DFT results

GGA-PBEsol predicts that a B-on-Si substitution (BSi) (next to 1 Ge, 2 Si and 1 Sn) in Si₄Ge₃Sn (space group Cmm2) (1-in-16 replacement) (remark: doubtful) has a substitution energy E_sub of 0.60 eV.
GAM predicts that a Se-on-O substitution (SeO) (site 1 of 9) in α-Zn₃BPO₇ (1-in-28 replacement) (remark: doubtful: it includes the strain energy of another functional's geometry) has a substitution energy E_sub of 3.71 eV.
HSE gives Hg substituting for Ag (site 2 of 2) in NaScAg2Cl6 (space group R3) (1 in 8) a substitution energy E_sub of 1.03 eV.
HSE gives Ga substituting for Ti in TiSi2 (space group P3212) (1 in 9) a substitution energy E_sub of 3.55 eV.
r2SCAN+D4 predicts that an O-on-F substitution (OF) in a sheet of CuF₃ (1-in-24 replacement) has a substitution energy E_sub of 2.71 eV.
GGA-PBEsol predicts that Pb substituting for Sn in Cu10Sn3 (space group P63/m) (1 in 6) has a substitution energy E_sub of 0.91 eV.
GGA-PBEsol gives a Si-on-C substitution (SiC) (next to 5 Nb and 1 Ti) in TiNb₂WC₂ (space group Pm) (1-in-8 replacement) a substitution energy E_sub of 3.27 eV.
r²SCAN gives Sc substituting for Sn in ilmenite CdSnO3 (space group R-3) (1 in 8) a substitution energy E_sub of -2.50 eV.
r²SCAN gives a Hg-on-Ag substitution (HgAg) in Cr₂AgS₄ (space group I4₁/amd) (1-in-4 replacement) a substitution energy E_sub of -0.36 eV.
r2SCAN+SOC gives a Ta-on-Ti substitution (TaTi) (next to 12 Co and 4 Ti) in Ti₃NbCo₈ (space group Cm) (1-in-9 replacement) (remark: doubtful: it includes the strain energy of another functional's geometry) a substitution energy E_sub of 0.27 eV.
r2SCAN+D3(BJ)-ATM gives N substituting for S (6-fold site) in Nb3S4 (space group P63/m) (1 in 16) a substitution energy E_sub of 1.52 eV.
r²SCAN gives a Cd-on-Sc substitution (CdSc) (site 2 of 3) in monoclinic Sc₂O₃ (1-in-18 replacement) a substitution energy E_sub of 8.45 eV.
r²SCAN predicts that an As-on-Te substitution (AsTe) (site 1 of 3) in Cd₆STe₅ (space group C222) (1-in-20 replacement) (remark: doubtful: a missing or small moment may come from starting with too little spin, or none) has a substitution energy E_sub of 1.67 eV.
r2SCAN+D3(BJ) gives a Li-on-Ta substitution (LiTa) in beta-TaNO (space group P2₁/c) (1-in-8 replacement) a substitution energy E_sub of 7.03 eV.
OFR2 gives Mo substituting for W in TaWV2C4 (space group P2/m) (1 in 4) (remark: doubtful: it includes the strain energy of another functional's geometry) a substitution energy E_sub of -0.25 eV.
r²SCAN gives a Co-on-Ge substitution (CoGe) in chalcopyrite ZnGeP₂ (space group I4̄2d) (1-in-8 replacement) a substitution energy E_sub of 1.22 eV.